Simulation summary

GGA-PBEsol run on CuRu₂Hf₃ (P4/mmm) finished: in-plane ρλ product = 12.70 10⁻¹⁶ Ω m², bulk resistivity × MFP, c direction = 22.29 10⁻¹⁶ Ω m², Voigt-Reuss-Hill Poisson ratio ν_VRH = 0.306, aggregate compressional wave velocity VP = 4.651 km/s, aggregate shear-wave velocity VS = 2.460 km/s, Debye temperature from elastic wave velocities = 321.6 K
HSE06+BSE run on ZnZrF6 (R-3), -0.8% uniaxial strain along [0001] finished: lowest direct exciton binding energy = 2.614 eV, energy of the lowest optically active exciton = 6.572 eV, n_BSE(589 nm) = 1.532
GGA-PBEsol run on ordered AlAs₀.₄P₀.₆ (R3m) finished: lowest zone-center optical phonon frequency (negative if imaginary) = 58.06 cm⁻¹, relative permittivity εr (electronic contribution, averaged over directions) = 8.756, directionally averaged long-wavelength refractive index = 2.959, birefringence Δn (ne − no) = -0.002
HSE run on ZnPdLaGe₂ (I-4m2), +2% biaxial strain parallel to (110), zero out-of-plane strain finished: lowest zone-center optical phonon frequency (negative if imaginary) = 40.65 cm⁻¹